Computed values

Ag3In2(PO4)3 (C2/c), (010) surface, ending in half a plane of Ag4O4 over 2 O, from the bulk band edges
functional: HSE06
ionization potential: 7.56 eV

fluorite ThO2 (1 1 1) surface, top layer O, then Th, from the bulk band edges
functional: HSE06
ionization potential: 6.97 eV

CaNb(PO4)2 (C2/m), (11-1) surface, ending in half a plane of CaO2 over O, from the bulk band edges
functional: HSE06
ionization potential: 6.34 eV

Cd2TeS (I-42d), (001) surface, ending in half a plane of Cd over TeS, from the bulk band edges
functional: r2SCAN+rVV10
ionization potential: 5.49 eV